Computed values

## clean α-quartz SiO2(0001) with siloxane-bridge termination, etch step (*O)3SiF + HF(g) + H2O(g) → (*O)2SiF2 + *OH + H2O(g) (HF breaking the Si-O back bond, with H2O as the proton's relay; once the site has reacted with 1 HF), cell area 1.44 nm²
r2SCAN+rVV10 results
remark: one edge is a state of the slab's back
vacuum-referenced highest occupied eigenvalue of the slab prior to the step: -8.63 eV
position of the slab's lowest empty level prior to reaction, with the vacuum level set to zero: -2.39 eV
highest occupied orbital energy ε_HOMO of the slab relative to E_vac (post-step, any volatile product removed): -8.54 eV
lowest unoccupied orbital energy ε_LUMO of the slab relative to E_vac (post-step, any volatile product removed): -2.36 eV

## amorphous InGaZnO4 (cooled at 3 K/ps), H atom (neighbours Zn at 1.87 Å (which has 3 O), In at 1.94 Å (5 O); nearest O at 2.64 and 2.66 Å) at an O vacancy holding one H (charge +1; as H on metal; the missing O was bonded to 2 In and 2 Zn; nearest metals Zn at 1.9 Å, In at 2.0 Å, Zn at 2.3 Å, In at 2.4 Å and Ga at 3.4 Å)
HSE06 on r2SCAN geometries results
remark: such values missed their lab check, which had only other elements; a learned potential made the glass
quadrupolar coupling C_Q(²H): 0.050 MHz
EFG tensor asymmetry: 0.17

## hydrogen interstitial (H_i) in the vicinity of the Si(001)–SiO2 interface (structural model 3), site in a-SiO2 at 1.3 Å from interface no. 1, coordinated by 1 Si in the +1 state and by 1 Si in the -1 state
TASK results
remark: one site in one model; shallow levels aren't counted
thermodynamically stable charge state across the entire band gap of Si: 1 e

## one gallium atom incorporated on the aluminum sublattice in the outermost plane of the aluminum-terminated (100) face of NiAl
rev-vdW-DF2 results
remark: this method missed its lab check on pure metals; the clean slab may be magnetic
reaction energy of Ga-for-Al substitution by GaH3 gas, with 3/2 H2(g) and solid Al as by-products: -1.35 eV

## amorphous In-Ga-Zn-O (In:Ga:Zn = 3:1:1), O atom (bonded to 2 In and 2 Zn at 1.95 to 2.39 Å), pristine, quenched model 8
LAK on r2SCAN geometries results
remark: such values missed their lab check; a learned potential made the glass; the sign means little, as η is near 1
¹⁷O NMR quadrupolar coupling parameter C_Q: 3.28 MHz

## homogeneous gas reaction in which ZrHF3 and SiH4 swap ligands to yield ZrH2F2 and SiH3F
PBE0-D3(BJ)//ωB97X-D3(BJ) results
remark: not checked against measurements; the saddle lies below the separated products
activation enthalpy ΔH‡ at 298 K for the singlet pathway from isolated reactants: 90.6 kJ mol⁻¹

## CH3OH* → CH2OH* + H* on Cp-precovered Ru(0001) (1.9 Cp/nm²), supercell area of 1.59 nm²
rev-vdW-DF2 results
remark: this method missed its lab check on clean surfaces' barriers
forward barrier Ea,fwd, referenced to the adsorbed reactant: 0.70 eV
transition-state energy relative to the separately adsorbed products: 0.91 eV

## gaseous SnF3Cl, name: chlorotrifluorotin
binary-encounter-Bethe (BEB) theory on G0W0 levels//ωB97X-D3(BJ) results
remark: not checked against measurements
total electron impact ionisation cross-section at 200 eV: 7.98 Å²
total electron impact ionisation cross-section at 500 eV: 5.03 Å²
total electron impact ionisation cross-section at 1000 eV: 3.14 Å²